Simulation summary

crystal	symmetry	system	functional	remark	result
C15 HfV2	Fd-3m	+1% biaxial strain in the (001) plane	DFT (PBEsol)	-	mean density of states in a window of roughly ±0.2 eV centred on E$_F$ 2.105 states/eV per atom; energy difference ΔE with respect to the unstrained lattice 0.198 meV atom⁻¹; half-trace of the in-plane stress tensor (compression negative) 0.329 GPa
CuCrTiS$_4$	Ima2, #46	-	DFT (r2SCAN)	-	total magnetic moment per atom 0.43 μ_B/atom
Co$_3$PdB$_2$	Fmm2, #42	alternating spin-up and spin-down (100) planes	DFT (PBEsol)	-	ρ 9.205 g/cm3; ⟨d$_{NN}$⟩ 2.135 Å
rutile-type chromium(IV) oxide	-	[001] axis strained uniaxially by +1%	DFT-LDA	-	mean density of states in a window of roughly ±0.2 eV centred on E$_F$ 0.245 states/eV per atom; spin polarisation near the Fermi level 99.53 %; largest local magnetic moment (spin contribution) 1.958 μ_B
MoVS$_4$	-	nanosheet, uniaxial strain ε$_{yy}$ = -1%, y in-plane and ⊥ shortest lattice vector	DFT (PBEsol)	-	a-axis lattice constant 3.146 Å; lattice constant b 5.396 Å; ⟨d$_{NN}$⟩ 2.344 Å; distance between the outermost atomic planes 3.072 Å; shortest Mo–neighbor distance in the first coordination shell 2.373 Å; distance from molybdenum to the furthest atom in its first coordination sphere 2.385 Å
GeZnSn$_2$O$_6$	R3, #146	-	DFT (PBEsol)	-	harmonic mean of the directional hole effective masses 1.691 m₀
ordered Sn$_{0.5}$Ge$_{0.5}$Te	Cm, #8	(100) in-plane biaxial strain of -1.5%, no out-of-plane cell relaxation	HSE06@PBE	doubtful: the step to a band edge, which was taken from another method's bands, may not hold here	computed lowest direct band-gap energy E$_{dir}$ 0.265 eV
alpha-nickel monosulfide	P6$_3$/mmc, #194	biaxially strained by -1.2% in the (0001) plane	PET-OMat-S (machine-learned potential)	-	softest optical mode frequency at q = 0 (negative if unstable) 111.4 cm⁻¹
YSc$_2$In$_2$N$_5$	R3m, #160	biaxially strained by +1% in the (0001) plane	DFT (PBEsol)	-	cell volume per atom 12.5 Å3/atom
ordered Hf$_{0.25}$Zr$_{0.75}$O$_2$	Amm2, #38	biaxially strained by -1.5% in the (010) plane	DFT (PBEsol)	-	a-axis lattice constant 3.525 Å; lattice constant b 7.241 Å; cell length c 10.18 Å; ρ 7.419 g/cm3; ⟨d$_{NN}$⟩ 2.071 Å; shortest Zr–neighbor distance in the first coordination shell 2.067 Å
PbSi$_2$N$_4$	Imma, #74	-	GLLB-SC	-	effective mass of electrons 0.28 m₀
ordered Sn$_{0.375}$Si$_{0.625}$	P$\bar{4}$3m, #215	-	DFT (PBEsol)	-	formation energy per atom 0.13 eV per atom